Compound & Symmetry & Case & Method & Surface energy per unit area [J m-2] \\
\hline
Fe$_4$GeO$_8$ & P6$_3$mc & (11$\bar{2}$2) face & r²SCAN & 1.11 \\
zinc titanium nitride (ZnTiN$_2$) & P3m1 & (11$\bar{2}$2) face & r²SCAN & 1.67 \\